Computed values

- monoclinic CsRbCoI4 [P21/m]: r2SCAN+U+rVV10 theoretical band gap 2.59 eV
- trigonal CaScIrO6 [P-31c]: HSE06 theoretical band gap 0.21 eV
- monoclinic Ba2GaSn3 [Cm]: r2SCAN theoretical band gap 0.00 eV
- Ba2VN3 [Cmce]: HSE06 theoretical band gap 2.40 eV